[ωB97M-V//ωB97X-D3(BJ)] gaseous InMeEt, name: ethyl(methyl)indium: In 5p component of the MO hosting the attached electron after geometry relaxation of the anion = 34 %, In 5s component of the MO hosting the attached electron after geometry relaxation of the anion = 30 %, C 2p component of the MO hosting the attached electron after geometry relaxation of the anion = 20 %, H 1s component of the MO hosting the attached electron after geometry relaxation of the anion = 5 %, C 2s component of the MO hosting the attached electron after geometry relaxation of the anion = 4 %, portion of the geometry-optimised anion's extra-electron orbital falling outside the shells occupied in the free atoms = 7 %
[PBEsol ΔSCF on r²SCAN+rVV10 geometries] amorphous InGaZnO4 with 6.9 OH groups/nm², Si atom (in H8NSi3; bonded to 3 H and N; one of 2 alike) of reacted trisilylamine (split into H8NSi3 (on O) and H (on Ga)), 0.86 nm⁻² coverage (remark: not checked against measurements; one small patch, and a learned potential made the glass; the surface is metastable, as it has a lower form; other products may be lower): ΔBE(Si 2p3/2) vs. Si bonded to 3 H and N in SiH3(NSi2H6)(g) = -1.26 eV
[HISS + one-dimensional multiphonon theory with HSE06 coupling] zincblende Si0.5Ge0.5, point defect Mn_{i}, ordered compound, not a random alloy, M_tot(q = +2) = 5 μB, M_tot(q = +1) = 4 μB (remark: the carrier changes its orbital on the way; other routes probably dominate; such values missed their lab check badly, and real capture can be far faster): direct MPE hole capture cross section at room temperature (initial charge +1) = 3.7e-20 cm²
[rev-vdW-DF2] dissociation of adsorbed OH into H and O adatoms on Si-terminated PtSi(011) (lattice constants b < a < c) (remark: this method missed its lab check): intrinsic activation energy of the surface step, from the adsorbed reactant = 1.55 eV
[rev-vdW-DF2//r²SCAN+rVV10] amorphous Si3N4 surface with 4.3 NH2 nm⁻² and 4.3 NH nm⁻², reaction RuCpEt(CO)2 → RuC9H10O2* (in which the surface's Si-N bond parts; RuCpEt(CO)2 = dicarbonyl(cyclopentadienyl)(ethyl)ruthenium) at a full inhibitor layer of acetylacetone (enol) (bound by Hacac + NH2* → C5H7O2* + NH3; 3.4 per nm²), simulation cell cross-section 1.16 nm² (remark: not checked against measurements; from a constrained structure, not a true saddle; its edge-sharing tetrahedra may be unusually reactive; one patch of a glass that a learned potential made; the slab has a lower form): transition-state energy referenced to the reactants at infinite separation = 4.79 eV, ΔE‡ (from the adsorbed state) = 5.37 eV, ΔETS = ETS(with inhibitor) − ETS(without inhibitor), best site on each surface = 4.40 eV
[HSE06] C (Fd-3m), Cd on C's site: upper limit of the stable charge-state range = 1 e, q_min (lowest stable charge state) = -2 e
[transition-state theory on rev-vdW-DF2//r²SCAN+rVV10] otherwise hydrogen-terminated Si(001) 2x1 surface, reaction SiH2Cl2(g) → SiHCl2* + H* (dissociative adsorption) at the two atoms of one dimer (bare Si and bare Si), periodic surface cell, 2.36 nm² (remark: r2SCAN+rVV10 missed its lab check on barriers): log10[k(800 °C)/s⁻¹], starting from the adsorbed state = 11.3, log10[k(1000 °C)/s⁻¹], starting from the adsorbed state = 11.4
[r²SCAN on r²SCAN+rVV10 geometries] Al2SiO5 (amorphous), reaction Al-O + HF → Al-F + H-O of one molecule with one Al-O bond, attack on Al bonded to 4 O, cleaving one typical 1.75 Å bond to O that links 3 Al, at 93° and 146° to that bond (remark: the same calculation in r2SCAN+rVV10 missed its lab check on reaction energies; a learned potential made the glass; other bonds change too; the search is unsure in glasses with a metal): energy change on reaction, starting from the free gas and the gas-free glass (negative when favoured) = -0.49 eV
[r2SCAN] 4H-SiC, point defect Si_{i}, 4H polytype, charge -2, C1 symmetry, local vibrational mode: the 2nd highest of 4 found about its light atoms, mostly of atoms other than the defect's Si (remark: further local modes may be missing; may lie within the host's longitudinal optical band): ν_harm = 968 cm^-1, harmonic LVM frequency ω with ³⁰Si instead of ²⁸Si as the defect Si atom = 966 cm^-1
[HSE06 on r²SCAN+rVV10 geometries] tetragonal (P42/nmc) ZrO2:Mg with Mg at a cation-site fraction of 3.12% and compensating V_O at an O-site fraction of 1.56%, epitaxially strained to the (001) plane of the polar phase at -2% biaxial strain, in its own lowest-energy orientation, single Zr31MgO63 SQS (remark: not checked against measurements): calculated band gap (counting any defect levels) = 5.55 eV
[optB88-vdW//rev-vdW-DF2] CH3CH2CH2CH3 adsorbed on the Al/Rh termination of RhAl(110) (remark: the same calculation in rev-vdW-DF2 missed its lab check): adsorption energy ΔE_ads (exothermic negative) = -0.55 eV, formation energy with CH4(g) and H2(g) as reference states = 1.41 eV
[r²SCAN+rVV10] Wulff shape of monoclinic (P21/c) HfO2, bare, built from the faces (-101), (-111), (001), (010), (011), (100), (101), (110), (111) (remark: not checked against measurements): area share of the (011) faces = 1 %, area share of the (110) faces = 3 %, area share of the (101) faces = 0.0 %